First-principles data

Compound, Space group, Theory, n(Lu 5d) per atom summed over filled states, Centroid of the occupied Lu 5d PDOS (E_F = 0) [eV], n(Lu 4f) per atom summed over filled states, Centroid of the occupied Lu 4f PDOS (E_F = 0) [eV], n(Tl 6s) per atom summed over filled states, Centroid of the occupied Tl 6s PDOS (E_F = 0) [eV]
Lu3Tl5, "Cmcm, no. 63", r²SCAN, 2.1, -2.49, 14, -5.86, 1.3, -6.79